First-principles data

Rh2FeTa in #123 / DFT-r2SCAN / CIE 1976 lightness: 82 / color coordinate a*: -1 / CIELAB b*: -1 / C* (CIELAB color): 2
IrSiS in #4 / r2SCAN shifted to the HSE06 gap / refractive index n (λ → ∞): 3.59 / ε_∞: 12.9 / real part of the complex refractive index at 589 nm: 4.52 / long-wavelength Δn: 0.066 / birefringence (λ = 589 nm): 0.550 / absorption threshold for vertical transitions at α = 1 μm⁻¹: 1.90 eV
C13H13CuN3O3 in #4 / r2SCAN+rVV10 / m_h* along a: 1.8 mₑ / hole mass along the b-axis: 2.6 mₑ
SnZn2Rh5Y2 in #127 / DFT-r2SCAN / interband imaginary permittivity ε″ at 0.5 eV: 49 / interband imaginary permittivity ε″ at 0.75 eV: 26 / interband imaginary permittivity ε″ at 1 eV: 23 / interband imaginary permittivity ε″ at 1.25 eV: 34 / interband imaginary permittivity ε″ at 1.5 eV: 28 / interband imaginary permittivity ε″ at 2 eV: 17
Ta3O7F in #65 / DFT-r2SCAN / bulk modulus B: 256 GPa
Zr2Au6Al in C2/m / DFT-r2SCAN / density of states at the Fermi level: 0.27 per eV per atom
In2Mn3Cl8 in #12 / r2SCAN+U+rVV10 / density of states effective mass for electrons: 7.2 mₑ / effective density of states at the conduction band edge at 300 K: 4.8e+20 per cm³ / separation between the lowest conduction band and the next one of the same spin: 0.00 eV / hole effective mass: 2.7 mₑ / m*_DOS,h: 3.7 mₑ / effective valence band density of states (300 K): 1.8e+20 per cm³
PuCuFrSe3 in #63 / r2SCAN+rVV10 / Pu-site μ_spin magnitude (incl. SOC): 4.06 μB
NaIrAs in P4/nmm / DFT-r2SCAN / Bader partial charge averaged over Na sites: 0.82 e / Bader partial charge averaged over Ir sites: -0.47 e / Bader partial charge averaged over As sites: -0.34 e
Sr4HfO6 in R-3c / r2SCAN + spin-orbit coupling / electronic band gap at the r2SCAN+SOC level: 4.29 eV
NiHf6Si2 in #189 / DFT-r2SCAN / electron occupation of the 5d subshell per hafnium atom: 3.1 / Hf 5d-band center vs. E_F (occupied states): -1.83 eV / electron occupation of the 3d subshell per nickel atom: 8.7 / Ni 3d-band center vs. E_F (occupied states): -2.76 eV / electron occupation of the 3p subshell per silicon atom: 3.0 / Si 3p-band center vs. E_F (occupied states): -2.86 eV
PdZrSi in #62 / DFT-r2SCAN / real dielectric function ε_1(633 nm): 1.8 / imaginary dielectric function ε_2(633 nm): 24